First-principles data

beta-Si3N4 in P63/m, P-for-Si substitution next to an O interstitial, charge 0, spin 1/2, about Cs symmetry, nucleus: N with 3 Si at 1.74 to 1.75 Å, 2.8 Å from the atom with the most spin, mean of 2 alike; DD-PBE0 on HSE06 geometries; a_iso(¹⁴N): 5.82 MHz; ¹⁴N dipolar HFCC A_dip (A∥ = A_iso + 2A_dip): 3.67 MHz; CQ(¹⁴N): -1.89 MHz; site spin magnetisation (Voronoi-cell integration): 0.062 electrons